First-principles data

Formula & Symmetry & System & lab value & Functional & Calculated lowest direct band-gap energy E$_{dir}$ [eV] \\
\hline
Br$_2$KTl & P-3m1, #164 & - & - & hybrid DFT (HSE06) & 3.964 \\
MgBr2 & R-3m & on the lattice of MgCl2 & unstrained MgBr2 (P-3m1): band gap = 8.2 eV & GW (G₀W₀@PBEsol) & 6.813 \\